Computed values

| Crystal | Space group | System | Functional | Remark | Energy of substitution [eV] |
|---|---|---|---|---|---|
| MgLa2Ir4Si3 | C222 | Au substituting for Ir (site 2 of 3), 1 in 12 | DFT (r2SCAN) | - | 1.71 |
| zeta′-Au5Sn | - | iron at the tin position (Fe_Sn), 1 out of 4 | DFT (LDA) | doubtful: it includes the strain energy of another functional's geometry | 1.40 |